First-principles data

crystal; system; functional; remark; lg θeq for molecular adsorption at 250 °C, with no reactions considered
a-HfO2 slab with 6.7 surface OH per nm²; "tetrakis(dimethylamido)hafnium adsorbed on a full inhibitor layer of FC6H4NH2 (bound by FC6H4NH2 + OH* → C6H5NF* + H2O; 3.3 per nm²), less one molecule per cell,, surface cell area 1.19 nm², p = 10 Pa"; transition-state theory on r2SCAN+rVV10; "not checked against measurements; one patch of a glass that a learned potential made; with estimated vibrations"; -4.6